{"compound": "NbAlSr2O6", "space_group": "Fm-3m", "system": "rhenium-on-niobium substitution (Re_{Nb}), 1 in 4", "method": "DFT-PBEsol", "total magnetic moment per cell [μB]": 2}
{"compound": "MgZrTiO5", "space_group": "Cmc21", "system": "Nb substituting for Ti, 1 in 6", "method": "WC", "remark": "doubtful: the moment doesn't fit the electron count, so bands are partly filled on this k-mesh", "total magnetic moment per cell [μB]": 0.723, "maximum site-projected spin moment [μB]": 0.233}
{"compound": "NdH2O2Cl", "space_group": "P2_1/m", "system": "neutral oxygen-site vacancy (V_{O}) (site 1 of 2), 24-atom cell", "method": "SCAN+rVV10", "total magnetic moment per cell [μB]": 12, "maximum site-projected spin moment [μB]": 2.636}
{"compound": "Zn3Cd3Se5Te", "space_group": "P3m1", "system": "gallium-on-zinc substitution (Ga_{Zn}) (site 2 of 3), 1 in 12", "method": "optB88-vdW", "remark": "doubtful: the moment doesn't fit the electron count, so bands are partly filled on this k-mesh", "total magnetic moment per cell [μB]": 0.553, "maximum site-projected spin moment [μB]": 0.155}
{"compound": "GeS2", "space_group": "Fdd2", "system": "iridium-on-germanium substitution (Ir_{Ge}) (site 1 of 2), 8.33% Ir", "method": "HLE16", "total magnetic moment per cell [μB]": 1.006, "maximum site-projected spin moment [μB]": 0.417}
{"compound": "cinnabar HgTe", "system": "cobalt-on-mercury substitution (Co_{Hg}), 1 in 12", "method": "DFT-r2SCAN", "total magnetic moment per cell [μB]": 3, "maximum site-projected spin moment [μB]": 2.364}
{"compound": "Al2Fe3Si3", "space_group": "P-1", "system": "molybdenum-on-aluminum substitution (Mo_{Al}) (13-fold site), 1 in 8", "method": "PBEsol+SOC", "remark": "doubtful", "total magnetic moment per cell [μB]": 0.909, "maximum site-projected spin moment [μB]": 0.308}
{"compound": "TiSn2O4", "space_group": "P4_2/mbc", "system": "tungsten-on-tin substitution (W_{Sn}), 1 in 8", "method": "DFT-PBEsol", "remark": "doubtful: the moment doesn't fit the electron count, so bands are partly filled on this k-mesh", "total magnetic moment per cell [μB]": 0.666, "maximum site-projected spin moment [μB]": 0.228}
{"compound": "Mg4CdTe5", "space_group": "Cm", "system": "neutral Mg vacancy (site 3 of 4), 30-atom cell", "method": "LAK", "total magnetic moment per cell [μB]": 2, "maximum site-projected spin moment [μB]": 0.283}
{"compound": "TiZr2GeO8", "space_group": "I-4", "system": "gallium-on-germanium substitution (Ga_{Ge}), 1 in 4", "method": "DFT (LDA)", "remark": "doubtful: the moment doesn't fit the electron count, so bands are partly filled on this k-mesh", "total magnetic moment per cell [μB]": 0.547, "maximum site-projected spin moment [μB]": 0.041}
{"compound": "MoVTi2C4", "space_group": "R3m", "system": "manganese-on-vanadium substitution (Mn_{V}), 1 in 4", "method": "HISS", "remark": "doubtful", "total magnetic moment per cell [μB]": 5.111}
{"compound": "SnHgBaS4", "space_group": "Ama2", "system": "bismuth-on-tin substitution (Bi_{Sn}), 1 in 4", "method": "TASK", "total magnetic moment per cell [μB]": 1, "maximum site-projected spin moment [μB]": 0.224}